Computed values

ScLuLa2O6 (P2_1/c) by DFT (LDA) (remark: doubtful: it includes the strain energy of another functional's geometry) → enthalpy of mixing ΔH_mix from the Pnma end members LaLuO3 and LaScO3 6.133 meV per atom
ordered Sn0.25Ge0.375Si0.375 (Pm) by DFT-PBEsol → V/N 24 Å3/atom
CaInSiH (P3m1) by AFQMC → cohesive energy 3.115 eV per atom
Sn2Ni3Cu3 (Fmmm) by DFT-PBEsol → enthalpy of formation -0.1 eV per atom
Au2VNb (P4/mmm) by optB88-vdW (remark: without LO-TO splitting) → highest phonon wavenumber at q = 0 (without LO–TO splitting) 198 cm^-1
PdPtRhNb (I-4m2) by SevenNet-0 (machine-learned potential) → enthalpy of formation -0.6 eV per atom
RuNb5 (Cmmm) by r2SCAN+SOC → electronic density of states near the Fermi level (within about 0.2 eV) 0.734 states/eV per atom
CuCsS (Cmcm), uniaxial strain ε = +1.2% along [010] by DFT (r2SCAN) → V/N 34 Å3/atom
ordered Sr0.5Ca0.5N2 (C2) by hybrid DFT (HSE06) → V/N 14 Å3/atom
Al6P2As3Sb (P-4m2) by DFT-PBEsol → min. optical phonon freq. at Γ (imag. as negative) 54.47 cm^-1
Mo3ZrCN3 (Amm2), in the unit cell of ZrNb3CN3 by hybrid DFT (HSE06) → calculated energy band gap 0.0 eV
ordered Mg0.25Cd0.25Zn0.5S (P-42m) by WC → enthalpy of formation -0.9 eV per atom